TiCo2Pt (P4/mmm, No. 123), under biaxial strain of -1.5% in the (001) plane
functional: r²SCAN+rVV10
remark: doubtful
net spin moment: 0.46 μ_B/atom

Ti2CrMn2Fe (C2/m, No. 12)
functional: DFT-PBEsol
net spin moment: 0.32 μ_B/atom

Nb3Ni (Pm-3n, No. 223), lattice parameters set to Nb3Pt values
functional: WC
net spin moment: 0.00 μ_B/atom

MnAu2Ga (Fm-3m), on the lattice of MnCu2Ga
functional: DFT-PBEsol
net spin moment: 0.83 μ_B/atom